* Mo₃Ta (C2/m), (100) face, 7.9 Å film: optB88-vdW D(E) averaged from about 0.2 eV below to about 0.2 eV above E_F 0.923 states/eV per atom
* Zn₁₁NiMg (P-1), Ga_Zn center (next to 10 Zn), 1 in 22: DFT-LDA D(E) averaged from about 0.4 eV below to about 0.4 eV above E_F 0.307 states/eV per atom
* kullerudite (nickel diselenide), (001) face, 3.6 Å film: GGA-PBEsol surface energy per unit area 0.5 J/m²
* germanium(IV) selenide (I-42d), Bi_Se center, 1 in 32: GGA-PBEsol substitution energy 1.1 eV
* Zn₂CdS₂Te (P3m1), (11-20) face, 8.1 Å film: GGA-PBEsol electron affinity (EA) 3.9 eV
* ordered Hf₀.₅Zr₀.₅V₂ (F-43m), W_Hf center, 1 in 4: PET-OMAD-S (machine-learned potential) substitution energy -0.1 eV
* columbium (Cccm), (001) face, 14.4 Å film: GGA-PBEsol D(E) averaged from about 0.2 eV below to about 0.2 eV above E_F 1.090 states/eV per atom
* InPt₅, thin (010)-oriented layer, about 12 Å thick: r2SCAN meta-GGA D(E) averaged from about 0.2 eV below to about 0.2 eV above E_F 0.894 states/eV per atom
* ordered Y₃GeSe₁.₅S₀.₅ (P-1), neutral Va_Y center (next to 3 Ge and 3 Se), 36-atom cell, from the pure elements: HSE06 hybrid DFT (remark: doubtful: it includes the strain energy of another functional's geometry) ΔE_f 3.8 eV
* Al₄Ru₅Nb (P4/mmm), (110) face, 4.3 Å film: HSEsol+SOC work function 4.7 eV
* RhNbSb (F-43m), (110) face, 6.5 Å film: MACE-MPA-0 (machine-learned potential) surface energy per unit area 1.3 J/m²
* InCu₃Ba (I4mm): PET-OMat-S (machine-learned potential) E_f 0.0 eV atom⁻¹
* HfTa5Mn6 (Cmmm): r2SCAN meta-GGA D(E) averaged from about 0.4 eV below to about 0.4 eV above E_F 0.482 states/eV per atom
* Au₂CaSr₂ (P4/mbm): GGA-PBEsol bulk modulus B_0 40 GPa
* Bi₂Si₂O₇ (C2/m): BEEF-vdW E_f -2.2 eV atom⁻¹
* AlZn₅Sr₆ (P2/m), Pb_Al center, 1 in 4: r2SCAN meta-GGA D(E) averaged from about 0.4 eV below to about 0.4 eV above E_F 0.647 states/eV per atom